Computed values

1. W on Ga's site with added H near the interface of amorphous Al2O3 on β-Ga2O3(-201), 0.3 Å into the β-Ga2O3 from interface 1: HSE06 (remark: one site in one model; shallow levels aren't counted; the passivant doesn't stay bonded at the defect) stable charge state at EF = VBM of β-Ga2O3 4 e, stable charge state at EF = CBM of β-Ga2O3 0.00 e